amorphous In-Ga-Zn-O (In:Ga:Zn = 3:1:1), In atom (with a share of the trapped electrons; neighbours O at 2.17, 2.22, 2.26, 2.29 and 2.34 Å; nearest metal In at 2.86 Å; 1.82 Å from the defect) at an O vacancy with one H 2.8 Å away (charge -1; as H on metal; the missing O was bonded to 3 In; the metals nearest to the vacant site are In at 1.6 Å, In at 1.8 Å, In at 2.3 Å, In at 3.2 Å and Ga at 3.6 Å) by r²SCAN (remark: a learned potential made the glass; it may ionize in a larger cell; metals trap two of the electrons, and in HSE06 such forms are almost never as stable as charge +1) → number of s electrons gained within the atom's sphere on introducing the defect 0.08
hexagonal WC (tungsten carbide) in P6̄m2, WC prototype, fully relaxed shear in the (101̄0)[0001] slip system by r²SCAN → frequency of the softest non-translational phonon mode in a small supercell under 14% shear strain (negative values denote imaginary modes) 3.76 THz
the reaction CH2CHCH2* → CH2CHCH* + H* on Rh(100) by harmonic transition-state theory on r2SCAN+rVV10//rev-vdW-DF2 (remark: the same calculation in rev-vdW-DF2 missed its lab check on barriers) → log10 of the rate constant of the forward reaction in s⁻¹ at 200 °C 10.6, log10 of the rate constant of the forward reaction in s⁻¹ at 300 °C 10.9, log10 of the rate constant of the forward reaction in s⁻¹ at 400 °C 11.2, lg(k_rev/s⁻¹) at 300 °C, site-normalised, unit coverages 8.2
bare amorphous InGaZnO4, band of the Ga-O stretch of O bonded to Al and Ga (mixed with the Al-O stretch of O bonded to Al and Ga; one mode per cell) at the reacting site after the step AlMe2* → AlMe* + Me* (earlier: AlMe3 monomer dissociates at its bond to Me), 1.2 nm² cell by rev-vdW-DF2 (remark: such values missed their lab check in r2SCAN+rVV10; one small patch, and a learned potential made the glass; the product may have lower forms) → harmonic frequency 510 cm-1
rhombohedral Bi₂Te₃, Li at an interstitial site by DD-RSH-CAM (remark: a lower state may be missing; this method missed its lab check) → maximum stable charge state 1 e, lowest value of q among the stable charge states 0.00 e
amorphous Ga-Zn oxide (Ga:Zn = 5:1), O atom (bonded to 3 Ga; 3.69 Å from the defect) at interstitial H (charge -1; as a hydroxyl; nearest metals Ga at 2.5 Å, Zn at 2.5 Å, Ga at 2.6 Å, Ga at 2.7 Å and Ga at 2.9 Å) by r²SCAN (remark: such values missed their lab check; a learned potential made the glass; metals trap two of the electrons) → ¹⁷O C_Q 5.57 MHz, asymmetry parameter of the nuclear quadrupole interaction 0.39
rutile GeO₂, clean (110) surface, ordered monolayer of the phosphonic acid C18H39O3P (R-PO(OH)2 → RPO3H* + H*, R = octadecyl, H* on a surface anion) by optB88-vdW on rev-vdW-DF2 geometries (remark: not checked against measurements; sensitive to the slab's thickness; a small difference, which magnifies errors; at one density or more, protons moved, so the layer isn't quite the equation's product) → energy change per molecule added on taking the packing density from 2.80 to 3.74 per nm² (negative if energy is released) -3.9 eV
Cl/Si(100) at a coverage of 10.2 atoms/nm² (starting from the clean p(2×2) buckled-dimer surface), one impact of a neutral 35 eV Ar atom, vertical incidence, aimed 0.1 Å from the highest Si, line passing 1.85 Å from an Cl at z = +1.0 Å and 0.10 Å from an Si at z = 0 (z up from the top), slab 0 K by r2SCAN molecular dynamics (remark: not checked against measurements; one trajectory, not a mean) → rotational and vibrational kinetic energy of the SiCl2 ejected from the front (as it comes clear) 0.61 eV
N dangling-bond site backed by two Si with H added, close to the Si₃N₄/polar-GaN interfaces, Ga-face (0001) GaN/a-Si₃N₄ interface 1, 5.3 Å into the Si₃N₄ by r²SCAN (remark: one site in one model; a lower structure may be missing; not checked against measurements) → H dissociation energy to an interstitial site 1.8 Å into a-Si₃N₄, midgap E_F of GaN (positive if bound) 0.38 eV, H dissociation energy to an interstitial site 1.8 Å into a-Si₃N₄, E_F at the GaN CBM (positive if bound) 0.65 eV
Li/Hf co-substituted AlN in the layered hexagonal phase, kept flat, with cation-site fractions of 8.33% and 16.7%, respectively, σ = 0, single SQS configuration, Al₃₆Hf₈Li₄N₄₈ by r2SCAN+rVV10 → effective coordination number of Al 4.5, average bond length of Al 1.958 Å, effective coordination number of Hf 4.8, average bond length of Hf 2.081 Å, effective coordination number of Li 4.6, average bond length of Li 2.099 Å
reactant complex of the gas-phase ligand exchange MgCp2 + AlCl3 → MgCpCl + AlCpCl2, singlet spin state by PBE0-D3(BJ)//ωB97X-D3(BJ) (remark: not checked against measurements) → enthalpy at 298 K with respect to the infinitely separated reactants -86.5 kJ mol⁻¹
O-site vacancy in the amorphous phase of Ga₂O₃, structure 5, 180 atoms per cell by DD-PBE0 + transition-state theory with r2SCAN prefactors (remark: a learned potential made the glass; not checked against measurements) → log10 of the diffusion pre-exponential factor D_0 in cm²/s, charge state +2, 100 to 400 °C -0.4